Formula	Case	Functional	Remark	Result
reaction Rh(C2H4)2(acac)(g) + 19/2 O3(g) → Rh(s) + 2 C2H4(g) + 3 CO2(g) + 2 CO(g) + 19/2 O2(g) + 7/2 H2O(g)	acac: acetylacetonate	CCSD(T) with measured sublimation enthalpies	-	reaction enthalpy at 298 K -33.91 eV
otherwise H-covered Ge(001)-(2×1) with an in-plane strain of −3.0%	reaction B2H6(g) → BH3* + BH3(g) (dissociative adsorption) at the two atoms of one dimer (bare Ge and bare Ge), surface cell area 2.41 nm²	RPBE//r2SCAN+rVV10	r2SCAN+rVV10 missed its lab check on barriers; a lower path may exist; no saddle was found	ΔE‡ (from the adsorbed state) 1.23 eV; overall energy barrier including desorption (largest rise from any state to a later one) 1.43 eV
underdense amorphous InGaZnO4 of density 5.53 g/cm³	Ga atom (bonded to 5 O; 3.92 Å from the defect) at an O vacancy holding two H (charge +2; as one H on metal and a hydroxyl; the missing O was bonded to 3 In and 1 Ga; nearest metals Ga at 1.9 Å, In at 2.3 Å, In at 2.4 Å, In at 2.6 Å and In at 3.5 Å)	HSE06 on r2SCAN geometries	such values missed their lab check; a learned potential made the glass; includes a lasting rearrangement of the glass	⁷¹Ga quadrupole coupling C_Q (eQV_zz/h) 15.2 MHz
amorphous indium gallium zinc oxide with an atomic ratio of In:Ga:Zn = 4:1:1	Zn atom (bonded to 4 O; 3.74 Å from the defect) at an O vacancy holding two H (charge +2; as one H on metal and a hydroxyl; the missing O was bonded to 3 In and 1 Ga; nearest metals In at 2.2 Å, In at 2.2 Å, In at 2.3 Å, Ga at 2.4 Å and In at 3.1 Å)	HSE06 on r2SCAN geometries	such values missed their lab check; a learned potential made the glass	⁶⁷Zn quadrupole coupling C_Q (eQV_zz/h) 21.8 MHz
Mo(110), with half a layer of O in threefold hollows (2×1)	surface Mo atom (bonded to O and 10 Mo, and to N of the adsorbate; 1.1 Å below the adsorbate-free surface's top heavy atom; one of 2 alike) beside intact adsorbed Zr(NMe2)4, coverage 0.89 per nm²	r2SCAN on r2SCAN+rVV10 geometries	partly dissociated, with a bond stretched by over 18%	Mo Bader charge (ground state) 0.58 e; Bader charge of Mo with the core hole (hole charge included) 0.14 e
otherwise H-covered Ge(001)-2×1, with one B atom as the first atom's partner in its dimer	reaction Cl* + H* → HCl(g) (recombinative desorption) at neighbouring atoms of two dimers in one row (Ge-Cl and Ge-H), no H on B, 2.56 nm² cell	r2SCAN+rVV10	not checked against measurements	ΔE to the non-interacting products (reaction energy) 2.22 eV
hydroxylated monoclinic ZrO2(-111) with 4.5 bridging OH nm⁻²	reaction C6H6N* + H2 → aniline + H* at a full inhibitor layer of aniline (bound by aniline + OH* → C6H6N* + H2O; 2.3 per nm²), at a gas pressure of 10 Pa, in a 1.33 nm² simulation cell	transition-state theory on rev-vdW-DF2//r2SCAN+rVV10	r2SCAN+rVV10 missed its lab check on layers' densities and losses; with estimated vibrations	log10(r_net / s⁻¹) per site at 150 °C, competing reactions neglected -12.3; log10(r_net / s⁻¹) per site at 250 °C, competing reactions neglected -8.5; log10(r_net / s⁻¹) per site at 350 °C, competing reactions neglected -5.9; log10(r_net / s⁻¹) per site at 450 °C, competing reactions neglected -4.2
otherwise H-covered Si(110)	band of the Si-H stretch of SiH bonded to three Si (3 modes per cell) at the reacting site before the step Cl* + H* → HCl(g) (at two bonded surface atoms (Si-Cl and Si-H)), 1.3 nm² cell	r2SCAN+rVV10	-	mean bond length ⟨r⟩ of the stretching bonds 1.492 Å; Cartesian interatomic force constant along the bond 16.1 eV/Å²